Simulation summary

According to HSE06 hybrid DFT, B2 F4 H4 Na2 (space group C2, monoclinic) has a calculated smallest direct gap of 7.87 eV.

At the HSE06 hybrid DFT level, F6 Ni1 Rb2 (space group Fm-3m, cubic) shows a calculated smallest direct gap of 4.67 eV.

At the HSE06 hybrid DFT level, As1 K1 Mn1 (space group P4/nmm, tetragonal) shows a calculated smallest direct gap of 1.87 eV.

According to HSE06 hybrid DFT, Bi1 Li1 Mg1 O4 (space group Imma, orthorhombic) has a calculated smallest direct gap of 2.64 eV.

According to HSE06+D3, Ge1 I2 La2 (space group P-3m1, trigonal) has a calculated smallest direct gap of 0.64 eV, a calculated band gap with SOC of 0.44 eV, a ρ of 5.62 g/cm³ and an energy above the convex hull of competing phases of 0 meV per atom.

At the HSE06 hybrid DFT level, Ca1 Li2 Na2 P2 (space group R-3m, rhombohedral) shows a calculated smallest direct gap of 2.12 eV.

At the HSE06 hybrid DFT level, Au1 Rb1 Se1 (space group Cmcm, orthorhombic) shows a calculated smallest direct gap of 2.99 eV.

According to HSE06 hybrid DFT, GaGe2Te (space group R3m) has a calculated smallest direct gap of 0.85 eV.

According to r2SCAN+rVV10, In1 Na1 Te2 (space group I4/mcm, tetragonal) has a calculated smallest direct gap of 1.11 eV.

According to r2SCAN+rVV10, Cs4HgP2 (space group R-3m) has a calculated smallest direct gap of 1.33 eV.

At the HSE06 hybrid DFT level, Cu1 Ga1 K2 P2 (space group Ibam, orthorhombic) shows a calculated smallest direct gap of 1.03 eV.

According to HSE06 hybrid DFT, Mn2 O7 Tl2 (space group Fd-3m, cubic) has a calculated smallest direct gap of 1.89 eV and a ρ of 8.75 g/cm³.

According to HSE06+D3, Cd1 Ga1 In1 S4 (space group R3m, rhombohedral) has a calculated smallest direct gap of 1.45 eV, a ρ of 4.52 g/cm³ and an energy above the convex hull of competing phases of 92 meV per atom. Experiment gives Cd1 Ga1 In1 S4 (hexagonal) a density of 4.23 g/cm³. Experiment gives Cd1 Ga1 In1 S4 (phase not stated) a smallest direct gap of 2.85 eV (single crystal, 77 K, optical absorption edge).

At the HSE06 hybrid DFT level, GaMoO4 (space group C2/m) shows a calculated smallest direct gap of 2.16 eV.

At the r2SCAN meta-GGA level, Nd2 O7 Ti2 (space group I4/mmm, tetragonal) (remark: 4f levels left out) shows a calculated smallest direct gap of 1.97 eV.

At the HSE06 hybrid DFT level, BaVO3F (space group Pnma) shows a calculated smallest direct gap of 4.61 eV.